Calculated properties

molybdenum [Im3̄m, No. 229], rhenium atoms randomly occupying molybdenum lattice sites, c = 6.0/100 per lattice site, no phonons, direction-averaged
functional: r2SCAN + Kubo-Greenwood on PBEsol geometries
remark: spin-orbit coupling, which is left out, would probably raise it
residual (zero-temperature) resistivity: 1.3 micro-ohm cm
residual resistivity per unit defect concentration: 0.22 μΩ cm per % of sites

niobium diboride [P6/mmm, No. 191], Ag_B
functional: PBEsol on r2SCAN geometries
remark: not checked against measurements
solution energy of Ag relative to bulk Ag and bulk B: 4.74 eV

α-alumina [R3̄c, No. 167], V_O-V_O pair, spin magnetic moments of 0 and 1 μB in charge states +2 and +1, respectively
functional: r2SCAN meta-GGA
configuration-coordinate difference ΔQ between the q = +2 and q = +1 equilibrium geometries: 1.42 amu^½ Å
largest atom displacement on changing charge state, +2/+1: 0.13 Å

interstitial H near the interface of SiO2 on relaxed Si0.25Ge0.75(001), d = 1.2 Å from interface 2 into a-SiO₂, bonding: 1 Ge (q = +1), 1 Si (q = -1)
functional: HISS
remark: one site in one model; shallow levels aren't counted; its rebonding leaves an atom further out short of a bond; its depth differs with its charge
most stable defect charge state with the Fermi energy at the valence-band maximum of Si₀.₂₅Ge₀.₇₅: 1 e
lowest-energy charge state with the Fermi level at the Si₀.₂₅Ge₀.₇₅ CBM: -1 e

Langmuir–Hinshelwood step cyclo[C(CH₂O)CHCHCHCH](a) + O(a) → cyclo[C(CHO)CHCHCHCH](a) + OH(a) over Ir(100)
functional: rev-vdW-DF2
C-H bond length in the transition state (breaking bond): 1.40 Å
dTS(H-O), forming bond: 1.23 Å
ν‡ (magnitude of the imaginary frequency, fixed slab): 1514 1/cm
net atomic Bader charges summed over the adsorbate in the transition state: -1.05 e
ZPE(TS) − ZPE(reactant state): -0.18 eV

formation of AlCl₃(H₂O) and SbH₃ from HCl and AlCl₂(SbH₂)(H₂O) in aqueous solution, pure water as a continuum only, non-dissociated solutes at 1 mol/L
functional: r2SCAN-D4/SMD//B3LYP-D4
remark: checked against only a few measurements
Gibbs free energy of reaction at 25 °C: -111.5 kJ mol⁻¹

gallium nitride, Al_Ga-Si_Ga pair, charge +1, atom: Si with 4 N at 1.78 to 1.79 Å, part of the defect
functional: HSE06 ΔSCF on r2SCAN geometries
remark: such values missed their lab check; the frozen core may make Si's shifts 10 to 20% too large
Si 2p binding energy minus that of silicon substituting for gallium in charge state +1: 0.02 eV

scandium trialuminide [Pm3̄m, No. 221], L1₂ structure, shear on (111) along [1̄1̄2], all other stresses relaxed
functional: r2SCAN meta-GGA
τ_true(γ = 1.4%): 1.20 GPa
τ_true(γ = 3.5%): 2.97 GPa
τ_true(γ = 7%): 5.69 GPa
τ_true(γ = 10.5%): 7.98 GPa
τ_true(γ = 14%): 9.12 GPa
τ_true(γ = 17.5%): 10.2 GPa